{"compound": "Si vacancy with added 3 H near the interface of SiO2 on the polar faces of 4H-SiC", "system": "0.7 Å into the 4H-SiC from interface 1, the Si face, (0001), of 4H-SiC against SiO2", "method": "HSE06 hybrid DFT", "remark": "one site in one model", "net spin moment (charge state +1) [μB]": 0.00}
{"compound": "interstitial O near the interface of SiO2 on Si(111)", "system": "0.7 Å into the Si from interface 1, bonded to 2 Si at charge 0, bonded to 2 Si at charge -2", "method": "HSE06 hybrid DFT", "remark": "one site in one model", "net spin moment (charge state 0) [μB]": 0.00, "length of the O atom's shortest bond, to Si (charge state 0) [Å]": 1.613, "intrinsic atomic orbital (IAO) charge of the O atom (charge state 0) [e]": -0.89}
{"compound": "oxygen vacancy near the HfSiO4/Si(001) interface", "system": "2.7 Å into the amorphous HfSiO4 from interface 1, the upper (001) face of Si against HfSiO4, at a site bonded to 2 Hf + 1 Si", "method": "HSE06 hybrid DFT", "remark": "one site in one model", "net spin moment (charge state +2) [μB]": 0.00, "shortest distance across the vacancy, Hf-Hf (charge state +2) [Å]": 3.82}
{"compound": "Ga vacancy near the Al2O3/In0.5Ga0.5As(110) interface", "system": "1.0 Å into the In0.5Ga0.5As from interface 1, the upper (110) face of In0.5Ga0.5As against Al2O3, at a site bonded to 3 As + 1 O", "method": "HSE06 hybrid DFT", "remark": "one site in one model; the defect moves or rebonds away from this site", "net spin moment (charge state +3) [μB]": 0.00, "shortest distance across the vacancy, O-As (charge state +3) [Å]": 1.93}